{"compound": "Ta₂CN", "space_group": "#156", "system": "(112̄0) face, thickness t = 9.7 Å", "method": "PET-MAD-S 1.6 (machine-learned potential)", "surface energy [J/m²]": 1.81}